Simulation summary

[TASK] NaO2Cl(100) surface in C2/c, t_film = 5.8 Å: ionization energy = 5.29 eV
[PBEsol] KAsF6(001) surface in C2/m, t_film = 4.2 Å: ionization energy = 9.40 eV
[HISS] Fr2RbLuF6 in Fm-3m, (110) surface, 13.6 Å film: ionization energy = 9.18 eV
[HSE06] ordered In0.5Al0.5As0.25Sb0.75(11-20) surface in P3m1, t_film = 11.0 Å: ionization energy = 5.18 eV